cubic ordered Na0.5Li1.5O (#224); DFT-LDA; G_H: 19.76 GPa; E_VRH: 54.72 GPa; Γ-point frequency of the computational cell's topmost phonon branch: 599.6 1/cm; ν_H: 0.385
tetragonal InScY2N4 (#123), -1% (001) biaxial strain; r²SCAN; atomic volume: 13.3 Å³ per atom